DFT results

## F3 O1 Ru1 (space group P2₁2₁2₁)
r2SCAN results
B_0: 38 GPa

## MgCoRh2C (space group P4/mmm)
r2SCAN results
B_0: 197 GPa

## O23 Rb6 Si10 (space group Amm2)
r2SCAN results
B_0: 40 GPa

## AgNiRuF6 (space group P-31c)
r2SCAN+U results
B_0: 58 GPa

## C₂H₆O₂S (space group Cmcm)
r2SCAN+rVV10 results
B_0: 14 GPa

## Ba3 Br1 Tl1 (space group P2₁/m)
r2SCAN+rVV10 results
B_0: 16 GPa

## Ca1 P1 Pd3 (space group Aea2)
r2SCAN results
B_0: 109 GPa

## TlVO(SO4)2 (space group P212121)
r2SCAN results
B_0: 32 GPa

## Cd1 S4 Sn1 Tl2 (space group I-42m)
r2SCAN+rVV10 results
B_0: 34 GPa

## LaYAu2Bi4 (space group P4mm)
r2SCAN+rVV10 results
B_0: 69 GPa

## Na3Ni(CO3)(PO4) (space group P21/m)
r2SCAN+U results
B_0: 75 GPa

## Pd6CuAs (space group I4/mmm)
r2SCAN results
B_0: 173 GPa

## Co1 Ni2 (space group Immm)
r2SCAN results
B_0: 223 GPa

## Al3 Pt1 Y3 (space group C2/m)
r2SCAN results
B_0: 77 GPa

## C₁₀H₁₁NO₂ (space group P2₁)
r2SCAN+rVV10 results
B_0: 14 GPa

## Ag1 Al14 Ga1 (space group Amm2)
r2SCAN results
B_0: 90 GPa

## Au1 Pd9 Sc2 (space group P4/mmm)
r2SCAN results
B_0: 164 GPa

## Co1 Cu1 Ga1 Zn1 (space group P4mm)
r2SCAN results
B_0: 143 GPa

## Au1 Hf1 Pd6 (space group P4/mmm)
r2SCAN results
B_0: 183 GPa

## silver ferricyanide (Ag₃Fe(CN)₆) (space group P-31m)
r2SCAN results
B_0: 24 GPa

## Al3 Ge3 Mg1 (space group R-3)
r2SCAN results
B_0: 54 GPa

## C1 P1 Zr2 (space group P6₃/mmc)
r2SCAN results
B_0: 180 GPa

## As1 Se2 Te3 Y6 (space group C2/m)
r2SCAN+rVV10 results
B_0: 74 GPa

## As1 Mg1 P1 Sr2 (space group Cmc2₁)
r2SCAN+rVV10 results
B_0: 46 GPa